1. Ti2Co2Pd [P4/mbm], (100) surface, 10.1 Å film: r2SCAN+rVV10 density of states within about 0.2 eV of the Fermi level 0.952 states/eV per atom
2. barium nickel germanide Ba2NiGe [R3m], (11-20)-oriented surface, thickness t = 6.4 Å: r2SCAN density of states within about 0.2 eV of the Fermi level 1.122 states/eV per atom
3. Ce-Ru-Al compound Ce2Ru2Al [Cmce]: r2SCAN density of states within about 0.2 eV of the Fermi level 1.273 states/eV per atom
4. Ti-Mn-In compound Ti2MnIn [P4/mmm], (1 1 0)-oriented surface, thickness t = 6.4 Å: HISS density of states within about 0.2 eV of the Fermi level 0.394 states/eV per atom
5. Y2C electride (11-20) surface, thickness t = 7.1 Å: SG4 density of states within about 0.2 eV of the Fermi level 0.864 states/eV per atom
6. Sc-Cu-Sn compound Sc2Cu2Sn [Cmmm], (1 1 0)-oriented surface, thickness t = 7.9 Å: r2SCAN density of states within about 0.2 eV of the Fermi level 0.734 states/eV per atom
7. Ni2AuIn [I-4m2]: PBEsol density of states within about 0.2 eV of the Fermi level 0.591 states/eV per atom, mean Fermi velocity 4.678 10⁵ m/s, shear modulus (Hill average) 41.12 GPa, Young's modulus (Hill average) 114.1 GPa, elastic constant C11 192.9 GPa, elastic constant C12 165.9 GPa
8. CaPd2Sn [Pmmn], (001) surface, 10.6 Å film: PBEsol density of states within about 0.2 eV of the Fermi level 0.393 states/eV per atom
9. L12 TiIr3 (3 1 1) surface, thickness t = 4.6 Å: r2SCAN density of states within about 0.2 eV of the Fermi level 1.011 states/eV per atom
10. ytterbium nickel phosphide YbNi2P2 [I4/mmm], (1 0 0)-oriented surface, thickness t = 9.6 Å: r2SCAN+rVV10 density of states within about 0.2 eV of the Fermi level 1.209 states/eV per atom
11. Zr5NO2, (110)-oriented slab, ~10 Å thick, indexed on the ordered crystal's axes: HSE06 density of states within about 0.2 eV of the Fermi level 0.452 states/eV per atom
12. Mn-Ir compound MnIr3 [Pm-3m]: BEEF-vdW density of states within about 0.2 eV of the Fermi level 1.011 states/eV per atom, mean Fermi velocity 3.926 10⁵ m/s, spin polarisation near the Fermi level 55.89 %, largest spin moment on one atom 2.621 μB
13. Ta-Mo compound Ta3Mo [Pmma], (1 0 0)-oriented surface, thickness t = 6.9 Å: optPBE-vdW density of states within about 0.2 eV of the Fermi level 1.155 states/eV per atom
14. Ti-Ta-Al compound TiTaAl [P6_3/mmc], (10-10)-oriented surface, thickness t = 7.9 Å: LDA density of states within about 0.2 eV of the Fermi level 0.978 states/eV per atom
15. Mo-Ir compound MoIr [P4/mmm], (1 1 0)-oriented surface, thickness t = 9.7 Å: r2SCAN-L density of states within about 0.2 eV of the Fermi level 0.969 states/eV per atom
16. Rh-Co-Al compound RhCoAl2 [Fm-3m], (1 1 0)-oriented surface, thickness t = 8.2 Å: r2SCAN density of states within about 0.2 eV of the Fermi level 0.556 states/eV per atom
17. TiNbO4, (110) film, about 7 Å thick ({100} on the underlying tetragonal axes): r2SCAN density of states within about 0.2 eV of the Fermi level 0.275 states/eV per atom
18. MgLaPt [P4/nmm], (100) surface, 6.3 Å film: r2SCAN density of states within about 0.2 eV of the Fermi level 0.955 states/eV per atom
19. tantalum tin selenide TaSnSe2 [P-6m2], (11-20)-oriented surface, thickness t = 10.2 Å: r2SCAN (remark: doubtful) density of states within about 0.2 eV of the Fermi level 0.404 states/eV per atom
20. NiSe [R-3m], sheet, 1 layer: r2SCAN+D3(BJ) density of states within about 0.2 eV of the Fermi level 0.765 states/eV per atom
21. gold germanide Au3Ge2 [P-1], (0 1 0)-oriented surface, thickness t = 15.8 Å: HSE06 (remark: doubtful) density of states within about 0.2 eV of the Fermi level 0.328 states/eV per atom
22. Fe-Ni-Cu compound Fe5Ni6Cu [Cmmm], (0 1 0)-oriented surface, thickness t = 15.8 Å: r2SCAN density of states within about 0.2 eV of the Fermi level 0.659 states/eV per atom, spin polarisation near the Fermi level -55.87 %, largest spin moment on one atom 3.306 μB
23. HfZrZn4 [Immm], (100) surface, 8.5 Å film: r2SCAN density of states within about 0.2 eV of the Fermi level 0.986 states/eV per atom
24. calcium copper indium silicide Ca3CuIn3Si2 [P-62m], (10-10)-oriented surface, thickness t = 12.5 Å: r2SCAN+D3(BJ) density of states within about 0.2 eV of the Fermi level 0.301 states/eV per atom
25. thorium silicide ThSi2 [P6/mmm]: r2SCAN density of states within about 0.2 eV of the Fermi level 0.451 states/eV per atom, mean Fermi velocity 6.699 10⁵ m/s
26. Y-Au compound YAu3 [Pmmn]: OFR2 density of states within about 0.2 eV of the Fermi level 0.313 states/eV per atom
27. Zr-Ga-Al compound Zr6Ga2Al, (10-10)-oriented slab, around 13 Å in thickness, indices relative to the ordered structure's axes, outermost Ga exchanged for Zn: WC density of states within about 0.2 eV of the Fermi level 1.457 states/eV per atom
28. Zr2Ti2C3N [R-3m], (11-20) surface, 4.7 Å film: PBEsol density of states within about 0.2 eV of the Fermi level 0.428 states/eV per atom
29. lanthanum zinc arsenide LaZn2As2, (10-11)-oriented slab, around 10 Å in thickness, indices relative to the ordered structure's axes, outermost Zn exchanged for Ga: HSE06 density of states within about 0.2 eV of the Fermi level 0.176 states/eV per atom
30. NpOSe [P4/nmm], (100) surface, 7.6 Å film: PBEsol (remark: doubtful) density of states within about 0.2 eV of the Fermi level 2.022 states/eV per atom, spin polarisation near the Fermi level 100 %
31. GeSeTe [P3m1], nanosheet, 2-layer slab: HSE06+D3(BJ) density of states within about 0.2 eV of the Fermi level 0.390 states/eV per atom
32. AuGeP2 [I-42d], (110) surface, 5.9 Å film: TASK density of states within about 0.2 eV of the Fermi level 0.566 states/eV per atom